- Si(100)-(2×1), with one H on each dimer atom, reaction TiI4 → TiI3* + I* (opening one of the surface's Si-Si bonds), 1.18 nm² cell: r²SCAN+rVV10 (remark: this method missed its lab check on barriers) reaction barrier from the adsorbed state 1.44 eV, saddle-point energy relative to the isolated reactants 0.99 eV
- hydrogen-terminated Si(001)-2×1 surface with one germanium atom just beneath the reaction site, reaction H* + H* → H2(g) (recombinative desorption) at neighbouring atoms of two dimers in one row (Si-H and Si-H), in-plane supercell area 2.36 nm²: HSE06-D3(BJ)//r²SCAN+rVV10 (remark: r2SCAN+rVV10 missed its lab check on barriers) activation barrier 2.30 eV, ΔE‡_rev (adsorbed products) 0.04 eV, energetic span δE, max(E_j − E_i) with state j after state i, desorption included 2.34 eV
- a-SiO2 (4.1 OH/nm²), reaction SiMe(NMe2)3 → SiC7H21N3(H)* (in which the surface's O-H bond parts, with what it took from the surface in brackets; SiMe(NMe2)3 = tris(dimethylamino)(methyl)silane), in-plane cell area 1.45 nm²: HSE06-D3(BJ)//r²SCAN+rVV10 (remark: r2SCAN+rVV10 missed its lab check on barriers; one patch of a glass that a learned potential made; the adsorbed and transition states count from slightly different forms of the surface; the reference surface relaxed to a lower form; the slab has a lower form) reaction barrier from the adsorbed state 0.26 eV
- β-Si3N4(0001) with 6.0 surface NH2 and 6.0 surface NH species per square nanometre, reaction N-H* + Si(nPr)(OMe)3 → N-Si(nPr)(OMe)2* + MeOH (first ligand exchange), in-plane supercell area 1.50 nm²: r²SCAN+rVV10 (remark: this method missed its lab check on barriers; a higher saddle may lie on the way) energy barrier measured from the adsorbed state 1.12 eV, energy of the transition state above the separated reactants 0.36 eV, ΔE‡_rev (adsorbed products) 0.89 eV, energetic span δE, max(E_j − E_i) with state j after state i, desorption included 1.12 eV